DFT-r2SCAN gives the hexagonal TcMnOs₆(303̄1) surface (space group #187) an E_surf of 3.42 J/m2.

DFT-r2SCAN gives the rhombohedral ZrTi₂Mn₃(101̄4) surface (space group #160) an E_surf of 1.89 J/m2.